DFT-r2SCAN predicts that the (001) LaPd2SbP surface in #129 (a half-occupied layer of La termination above Sb) has a work function of 2.76 eV.
r2SCAN+rVV10 predicts that the (10-1) surface of La4GeBiTe2 in P2/m (ending in La2GeTe over La) has a work function of 3.11 eV.